DFT results

Q: What does HSE06 hybrid DFT give for tetragonal CsSrH2F [P4/mmm] (same cell size and shape as CsCaH2F)?
A: The calculated minimum direct band gap is 3.494 eV.

Q: What does PBE0-1/3 give for hexagonal SiGe [P-6m2] (under biaxial strain of +1% in the (0001) plane, other dimensions fixed)?
A: The calculated minimum direct band gap is 2.130 eV.